ωB97M-V//ωB97X-D3(BJ) run on NH3 elimination from gaseous Pt(CO)2(NH3)⁺ yielding Pt(CO)2⁺ (remark: not checked against measurements) finished: dissociation energy at 0 K = 1.86 eV